Simulation summary

Calculations on GeSe₂ (space group Fdd2) with r²SCAN yield an atomic volume of 31 Å3/atom.
Calculations on In₂Ge (space group C2/m) with HSEsol yield an atomic volume of 24 Å3/atom.